Calculated properties

Cs4TeSeS4 (Cm); DFT (r2SCAN); ⟨ε∞⟩: 4.085; directionally averaged long-wavelength refractive index: 2.021
CsKRb2Mg4Sb4 (I4mm); DFT-PBEsol (remark: doubtful); ⟨ε∞⟩: 7.806; directionally averaged long-wavelength refractive index: 2.794